DFT results

With DFT-PBEsol, we obtain for the Li_i× defect in CrK3O8 (space group I-42m, #121) (24-atom host supercell, chemical potentials taken from the elemental phases) (remark: doubtful: the cell isn't fully relaxed) a formation enthalpy of -0.41 eV.

Calculations on the Pt_Ge× defect (site 1 of 3) in AgPt3Ca2Ge4 (space group P-4m2, #115) (30-atom host supercell, chemical potentials taken from the elemental phases) with DFT (LDA) (remark: doubtful: it includes the strain energy of another functional's geometry) yield a formation enthalpy of 0.66 eV.

Calculations on the V_B× defect in NbSc2B6 (space group P6/mmm, #191) (27-atom host supercell, chemical potentials taken from the elemental phases) with TPSS (remark: doubtful: it includes the strain energy of another functional's geometry) yield a formation enthalpy of 3.73 eV.

With DFT-PBEsol, we obtain for a neutral Rh vacancy in hcp Rh (space group P63/mmc) (36-atom cell, from the pure elements) a formation enthalpy of 1.72 eV. When Rh (Fm-3m) is measured, the vacancy formation energy is 1.9 eV (from non-linear high-temperature specific heat, modulation calorimetry).